Calculated properties

At the LAK on r2SCAN geometries level, a Ga atom (bonded to 4 O at 1.82 to 1.89 Å) in a-InGaZnO₄ (pristine, quenched model 7) (remark: such values missed their lab check; a learned potential made the glass; the sign means little, as η is near 1) shows a quadrupole coupling C_Q of ⁷¹Ga of 9.3 MHz. According to LAK on r2SCAN geometries, a Ga atom (bonded to 5 O; 3.91 Å from the defect) at an O vacancy (charge 0; the missing O was bonded to 2 Ga; nearest metals Ga at 1.3 Å, Ga at 1.6 Å, Ga at 3.0 Å, Ga at 3.5 Å and Ga at 3.7 Å) in amorphous Ga2O3 (remark: such values missed their lab check; a learned potential made the glass; includes a lasting rearrangement of the glass) has a quadrupole coupling C_Q of ⁷¹Ga of 14.6 MHz.